| formula | space group | method | remark | result |
|---|---|---|---|---|
| NiIn5 | I4/mcm | SCAN | doubtful: it includes the strain energy of another functional's geometry | energy relative to the Pmma structure 8.62 meV/atom |
| RhCr | Pm-3m | r²SCAN | - | energy relative to the Pmma structure -125.1 meV/atom; Poisson's ratio (Hill average) 0.376 |
| PtNb | R-3m | rSCAN | doubtful: it includes the strain energy of another functional's geometry | energy relative to the Pmma structure 305.1 meV/atom |
| GeSe | F-43m | HSE | doubtful: it includes the strain energy of another functional's geometry | energy relative to the Pmma structure 346.9 meV/atom |
| MnFe | Pm-3m | BEEF-vdW | doubtful | energy relative to the Pmma structure 34.72 meV/atom |